formula  space group  system  functional  remark  result
NaCl-type MgO with 1 Zn substituted for Mg per 16 formula units  -  stress-free, space group Im-3m, pseudocubic axes a ≤ b ≤ c, single domain at 0 K and fixed strain  r2SCAN+rVV10 with PBEsol's Born charges and ε∞  this method missed its lab check; r2SCAN+rVV10 misses the rise in permittivity seen in real (Be,Mg)O films  average static dielectric constant 9.97; static dielectric constant along a 9.97; static permittivity in the b direction 9.97; static permittivity parallel to the c axis 9.97
gas-phase intermediate on the protolysis route from Pt(CH₂CHCH₂)₂ + HI to Pt(CH₂CHCH₂)I + CH₃CHCH₂  -  singlet state, reacting bonds present: old Pt–C and new Pt–I only  PW6B95-D3(BJ)//ωB97X-D3(BJ)  not checked against measurements  enthalpy relative to the separated reactants at 298 K -22.0 kJ/mol
HZO  Cmmm  interstitial palladium atom (Pdᵢ)  r2SCAN with HSE06 band edges  a lower state may be missing; a charge may not be stable; such peaks were too low in GaN  photoluminescence peak energy for radiative recombination of a conduction-band electron with the defect in charge state +2 1.36 eV
wurtzite AlN  P63mc  Mg on Al's site next to Si on Al's site, charge +1, spin 1/2, about C1 symmetry, nucleus: Al with 4 N at 1.86 to 1.91 Å, 1.9 Å from the atom with the most spin  HSE06 hybrid DFT  -  local spin population from Voronoi analysis -0.003 electrons; PAW-sphere s spin population of the atom -0.003 electrons; Np↑ − Np↓ in the atom's PAW sphere -0.004 electrons; d-orbital spin population in the atom's PAW sphere 0.004 electrons
Rh(CH₂CHCH₂)₃/CH₃CH₂OH thermal ALD process for Rh on Rh(111)  -  doses: 10 Pa for 2 s then 100 Pa for 10 s, with 5 s purges  a mean-field microkinetic model on RPBE//rev-vdW-DF2 (worse than guessing on published processes)  this model missed its lab check; the precursor already loosens a ligand as it lands; the model has no sink for the precursor's carbon, so any that stays limits growth; no growth of Rh, with solid C favoured; that may be false, as this functional puts deposition too far uphill  net Rh loading per cycle at T = 400 °C 0.00 atoms/nm²
gaseous OsOF4  -  name: tetrafluorooxoosmium  binary-encounter-Bethe (BEB) theory on G0W0 levels//ωB97X-D3(BJ)  not checked against measurements  total ionization cross section at an incident electron energy of 12 eV 0.0406 Å²; total ionization cross section at an incident electron energy of 15 eV 0.212 Å²; total ionization cross section at an incident electron energy of 20 eV 1.64 Å²; total ionization cross section at an incident electron energy of 30 eV 4.89 Å²; total ionization cross section at an incident electron energy of 50 eV 8.37 Å²; total ionization cross section at an incident electron energy of 70 eV 9.83 Å²
clean (001) surface of GaAs in the c(4×4)β structure  -  reaction Sb(CH3)3(g) → Sb(CH3)2* + CH3* (dissociative adsorption) at the two atoms of one dimer (bare As and bare As), middle dimer in its block, cell area 1.28 nm²  rev-vdW-DF2//r2SCAN+rVV10  not checked against measurements  reactant adsorption energy (negative if bound) -0.43 eV; reaction energy at the most stable site found, from separated reactants to product -0.66 eV
AlTi₂C  P6₃/mmc  V_Ti–Cl complex  r2SCAN meta-GGA  not checked against measurements; the lone vacancy reconstructs, with one Al atom moved from its own site to a site of Ti  common logarithm of the vacancy content per matrix atom that puts half of the Cl in Cl–vacancy complexes at 100 °C -50.4; common logarithm of the vacancy content per matrix atom that puts half of the Cl in Cl–vacancy complexes at 400 °C -28.4; common logarithm of the vacancy content per matrix atom that puts half of the Cl in Cl–vacancy complexes at 800 °C -18.2
silicon carbodiimide nitride  Aea2  interstitial nickel atom (Niᵢ)  HSE06 hybrid DFT  a lower state may be missing; this method missed its lab check  maximum stable charge state, q_max 2 e
Si(100)-(2×1), with one H on each dimer atom  -  one impact of a neutral 25 eV Kr atom, incident along the normal, on a line that passes 1.92 Å from Si 1.2 Å below the top and 0.14 Å from Si 2.5 Å below the top, slab at 0 K, at the moment of the greatest force on the projectile  r2SCAN molecular dynamics  one trajectory, not a mean  net force on the projectile 14.2 eV/Å; distance between the projectile and the nearest Si atom 1.88 Å; kinetic energy (KE) of the impinging particle 9.64 eV
extra O atom at an interstitial site near the amorphous Al₂O₃/amorphous In₃GaZn₂O₈ interface  -  0.3 Å from interface 1 on the a-Al₂O₃ side, q = 0: 3 Al neighbours, q = -2: 3 Al + 1 In neighbours  HSE06 hybrid DFT  one site in one model; the defect moves or rebonds away from this site; its depth differs with its charge; this method missed its lab check  isotropic O-17 hyperfine coupling constant of the atom with the largest spin density, charge state -1 -49.8 MHz
the gas-phase dissociative electron attachment e⁻ + Zr(OMe)3(OSiMe3) → Zr(OMe)3 + OSiMe3⁻  -  -  PBE0-D3(BJ)//ωB97X-D3(BJ)  not checked against measurements  thermochemical reaction threshold ΔE(0 K) 2.77 eV